First-principles data

Calculations on an O atom (bonded to 3 In and 1 Ga; 2.99 Å from the defect) at interstitial H (charge -1; as a hydroxyl; nearest metals Ga at 2.4 Å, In at 2.5 Å, In at 2.8 Å, In at 3.2 Å and Zn at 3.3 Å) in a-InGaZnO4 (cooling rate 3 K/ps) with r2SCAN meta-GGA (remark: not checked against measurements; a learned potential made the glass; it may ionize in a larger cell; metals trap two of the electrons, and in HSE06 such forms are almost never as stable as charge +1; includes a lasting rearrangement of the glass; without the cell's charged background, about 0.2 eV higher per unit of positive charge; with the core hole its sign may differ) yield an O 1s BE shift (initial state only) vs. mean O BE of the defect-free film of 0.10 eV and a change in the atom's initial-state O 1s binding energy on introducing the defect of -0.42 eV.

Calculations on the reaction O-H* + AlHMe2 → O-AlHMe* + CH4 (AlHMe2 = hydridodimethylaluminium) on methylated amorphous SiO2 (a model of SiOCH), with 2.8 Si-CH3 and 1.4 OH per nm² (1.45 nm² cell) with r2SCAN+rVV10 (remark: not checked against measurements; one patch of a glass that a learned potential made; the slab may have a lower form) yield a reaction energy before product desorption, relative to the separated reactants of -2.29 eV, an energy of the separated products relative to the separated reactants of -2.08 eV and a desorption energy of the gaseous by-product of 0.21 eV.

Calculations on an O vacancy holding one H in amorphous In-Ga-Zn oxide (In:Ga:Zn = 3:1:2) (charge +1, with H bonded to In at 1.82 Å, In at 1.94 Å, and 2.58 Å from the nearest O) with r2SCAN meta-GGA (remark: a learned potential made the glass; this method's wavenumbers just missed their lab check) yield a highest harmonic vibrational frequency of H of 1503 1/cm and a H Bader charge of -0.42 e.

Calculations on an isolated neutral O–Mn atom pair (lowest electronic state found, relative to the separate atoms) with scalar-relativistic CCSD(T) (remark: not checked against measurements) yield an interaction potential at an internuclear distance of 0.125 Å of 9828.1 eV, an interaction potential at an internuclear distance of 0.15 Å of 7143.5 eV, an interaction potential at an internuclear distance of 0.2 Å of 4077.9 eV, an interaction potential at an internuclear distance of 0.25 Å of 2519.0 eV, an interaction potential at an internuclear distance of 0.3 Å of 1665.3 eV and an interaction potential at an internuclear distance of 0.35 Å of 1161.5 eV.

With r2SCAN+SOC + Boltzmann transport with a constant mean free path, we obtain for L10 PtZn (r2SCAN structure) (remark: not checked against measurements) a three-axis-averaged transverse orbital Δρ/ρ(0) at Bℓ = 100 T nm (ℓ the mean free path) of 0.32 %, a three-axis-averaged transverse orbital Δρ/ρ(0) at Bℓ = 1000 T nm (ℓ the mean free path) of 16 %, an orbital LMR at B × MFP = 100 T nm (mean of three axes) of 0.050 % and an orbital LMR at B × MFP = 1000 T nm (mean of three axes) of 1.6 %.

With r2SCAN meta-GGA, we obtain for Cl occupying the oxygen site in amorphous 4:2:3 In-Ga-Zn oxide (at an O site originally bonded to Ga at 1.82 Å, Zn at 1.97 Å, Zn at 2.02 Å, In at 2.26 Å) (remark: a learned potential made the glass; not checked against measurements; one site in one model; includes a lasting rearrangement of the glass) a ΔE for filling V_O with ½Cl2 (q = 0 → +1, E_F = E_CBM, negative if favorable) of -2.18 eV and a ΔE for filling V_O with ½Cl2 (q = +2 → +1, E_F = E_CBM, negative if favorable) of -1.30 eV.

Calculations on Cu2Al3 in P-3m1 ((0001) top surface, current along [11-20], single crystal with fully diffuse surfaces) with r2SCAN + a Boltzmann size-effect model (remark: not checked against measurements; its bulk resistivity comes from a calculation that missed its lab check) yield an electrical resistivity at T = 295 K for a square cross-section interconnect line with 5 nm width of 35.3 μΩ-cm, an electrical resistivity at T = 295 K for a square cross-section interconnect line with 10 nm width of 20.6 μΩ-cm and an electrical resistivity at T = 295 K for a square cross-section interconnect line with 20 nm width of 13.2 μΩ-cm.

With HSE06 hybrid DFT, we obtain for V_O near the a-Al2O3/bixbyite-In2O3(001) interface (0.0 Å into the bixbyite In2O3 from interface 1, at a site bonded to 1 Al + 2 In) (remark: one site in one model; one charge is only metastable; not converged with the cell's size; this method missed its lab check; includes rebonding) a vertical level above valence band of bixbyite In2O3 (charge +1 to +2) of 1.00 eV, an E_relax after vertical transition (+1 → +2) of 1.65 eV and a ΔQ between the relaxed geometries of charge states +2 and +1 of 8.4 amu^½ Å.

Calculations on gaseous Hf(NHSi(NH2)3)(MeCp)2(CH3) with ωB97X-D3(BJ) yield a μ_tot of 1.43 D.

Calculations on Al(CH3CH(CH2)CH3)F2* → AlF2* + CH3CH(CH2)CH3* over the Al/Rh-terminated RhAl (110) surface with rev-vdW-DF2 (remark: this method missed its lab check) yield a forward activation barrier from the adsorbed reactant of 0.39 eV and an energy of the activated complex relative to the reactant in the gas phase of -1.62 eV.

With r2SCAN+rVV10, we obtain for amorphous HfO2 with 6.7 OH/nm² after adsorption of 0.8 HCl/nm² (1.20 nm² cell) (remark: a rebuilt layer, which a real surface needn't reach; one patch of a glass that a learned potential made) a slab VBM vs. vacuum of -6.02 eV and an E_CBM − E_vac of the slab of -1.81 eV.

Calculations on WF6 adsorbed on bare α-Al2O3(0001) (coverage 0.73 per nm², intact) with rev-vdW-DF2//r2SCAN+rVV10 (remark: not checked against measurements; partly dissociated, with a bond stretched by over 18%; at best metastable, as a reacted form is lower in r2SCAN+rVV10; a bond of the surface opens) yield an adsorption energy (negative if bound) of -1.85 eV.

Calculations on a shorted capacitor of tetragonal (P4mm) KNbO3 (001) between Rh(001) electrodes (17 cation planes thick, ending in KO, fcc Rh strained to fit the film, abrupt single-domain model, planes counted from the interface that the polarization points away from) with r2SCAN+rVV10 (remark: not checked against measurements) yield a layer-resolved out-of-plane cation–anion polar shift (cation layer 13) of 0.08 angstrom, a layer-resolved out-of-plane cation–anion polar shift (cation layer 14) of 0.13 angstrom, a layer-resolved out-of-plane cation–anion polar shift (cation layer 15) of 0.06 angstrom, a layer-resolved out-of-plane cation–anion polar shift (cation layer 16) of 0.16 angstrom and a layer-resolved out-of-plane cation–anion polar shift (cation layer 17) of -0.22 angstrom.

With r2SCAN meta-GGA, we obtain for F trapped at a vacancy of Ni in Ni2Si in Pnma (the lowest of the inequivalent Ni sites, F next to 1 Si) (remark: rough, from a coarse k-mesh) a relaxation volume of 3.6 Å³.

With r2SCAN-D4//ωB97X-D3(BJ), we obtain for electron-impact dissociative attachment of WOF2 gas forming WOF and F⁻ (remark: not checked against measurements) a thermochemical threshold at 0 K of 2.82 eV.

With detailed balance with unit sticking on optB88-vdW//rev-vdW-DF2, we obtain for BH2F* on Rh(111) (remark: the same calculation in rev-vdW-DF2 missed its lab check on binding energies; some starts fell apart, so it may be short-lived) a log10 k_des(200 °C) in s⁻¹ of 12.4, a log10 k_des(300 °C) in s⁻¹ of 12.4 and a log10 k_des(400 °C) in s⁻¹ of 12.4.